orthorhombic Pb3SiO8 [Immm] by revPBE+D3 (remark: doubtful: it includes the strain energy of another functional's geometry) -> ΔH_mix relative to PbO2 (P42/mnm) and SiO2 (P42/mnm) 138.1 meV/atom
orthorhombic PbSi3O8 [Immm] by revPBE+D3 (remark: doubtful: it includes the strain energy of another functional's geometry) -> ΔH_mix relative to PbO2 (P42/mnm) and SiO2 (P42/mnm) 230.5 meV/atom